At the the free ion's multiplets level, CaEuN2 (C2/m) shows a free-ion μ_eff of the f ion at room temperature of 3.1 μ_B.
According to the free ion's multiplets, DyZnGa (P63/mmc) has a free-ion μ_eff of the f ion at room temperature of 10.6 μ_B.
At the the free ion's multiplets level, NpGaGe2 (P4/mmm) shows a free-ion μ_eff of the f ion at room temperature of 2.9 μ_B.
At the the free ion's multiplets level, LiSmCu2P2 (P-3m1) shows a free-ion μ_eff of the f ion at room temperature of 1.6 μ_B.
According to the free ion's multiplets, TbSeBr (Pmmn) has a free-ion μ_eff of the f ion at room temperature of 9.7 μ_B.
At the the free ion's multiplets level, Gd3AlO6 (Cmc21) shows a free-ion μ_eff of the f ion at room temperature of 7.9 μ_B.